According to r2SCAN, SrCa3C4O12 [R32, rhombohedral] has a largest electrons' part of the Pockels coefficient of 0.74 pm/V.
At the r2SCAN level, AgBiMo2O8 [I-4m2] shows a largest electrons' part of the Pockels coefficient of 1.85 pm/V.
According to r2SCAN, NaLiCO3 [P-62m] has a largest electrons' part of the Pockels coefficient of 0.35 pm/V.
At the r2SCAN level, BaBF10P [P-62m, hexagonal] shows a largest electrons' part of the Pockels coefficient of 0.04 pm/V.